DFT results

The band of the O-H stretch of weakly hydrogen-bonded OH bonded to Si (the higher in wavenumber of 2 such; 3 modes per cell) at the reacting site before the step O-H* + Hf(OiPr)4 → O-Hf(OiPr)3* + iPrOH on hydroxylated (101) face of α-cristobalite SiO2 with 4.9 OH nm⁻² present as single silanols (1.6 nm² supercell) was studied in DFT-PBEsol (remark: not checked against measurements; rough, from few k-points), where its infrared intensity (per cell, summed over both in-plane directions) equals 1200 km/mol.